Simulation summary

HSE06+D3 run on monoclinic TlCl2Br in Cm, atomically thin sheet, 2-layer-thick film (remark: doubtful) finished: ionization energy = 8.1 eV
PET-OMat-S (machine-learned potential) run on monoclinic Ta3NbRu5Co in Cm finished: bulk modulus = 245 GPa
r2SCAN run on Sc3NiCu2 in Cmmm finished: density of states within about 0.4 eV of the Fermi level = 0.661 states/eV per atom
PBEsol run on CaNiRuGe2 in I-4m2, Mo substituting for Ru, 1 in 5 finished: density of states within about 0.4 eV of the Fermi level = 0.462 states/eV per atom
r²SCAN+D3(BJ)-ATM+SOC run on hexagonal Ti4AlN3 in P63/mmc, cadmium on the titanium site (3-fold site), 3.12% Cd doping finished: calculated gap between filled and empty levels = 0.000 eV
HSEsol run on V2Rh3 in Immm, (001) surface, 6.9 Å film finished: calculated band gap = 0.0 eV
HSE06 run on monoclinic Ba2Bi5As in Cm (remark: doubtful: it includes the strain energy of another functional's geometry) finished: energy of formation = -0.5 eV/atom
LDA run on Sc4S5Se in C2/m, Ca substituting for Sc (next to 5 S and 1 Se), 12.5% Ca finished: calculated gap between filled and empty levels = 0.000 eV